Calculated properties

When the C_{Si}–Zr_{Si} pair in alpha-quartz silica (P3₂21) (charge -1, spin 1/2, about C1 symmetry, nucleus: O with 1 C at 1.38 Å and 1 Si at 1.63 Å, 1.38 Å from the atom with the most spin) is calculated with r²SCAN on HSE06 geometries (remark: a lower, rearranged state exists; in a test radical the isotropic part was over 25% off the all-electron value), the isotropic hyperfine parameter a for ¹⁷O is -24.8 MHz and the ¹⁷O dipolar hyperfine coupling T (A∥ = a_iso + 2T) is -17.7 MHz. We ran r²SCAN on r²SCAN+rVV10 geometries on a surface Hf atom (bonded to 5 O, and to Cl of the adsorbate; 0.9 Å below the adsorbate-free surface's top heavy atom; Hf-O 1.97 to 2.45 Å, Hf-adsorbate Cl 2.76 Å; one of 2 alike) beside reacted Si2Cl6 (split into Cl4Si2 (on O) and 2 × Cl (on Hf)) on bare monoclinic HfO2(001) (coverage 0.95 per nm²) (remark: the surface is metastable, as it has a lower form; other products may be lower) and found that its ground-state QTAIM charge of Hf is 2.57 e, its Bader charge of Hf with the core hole (hole charge included) is 2.70 e and its highest minus lowest initial-state Hf 4f7/2 core-level shift (CLS) among like atoms is 0.07 eV.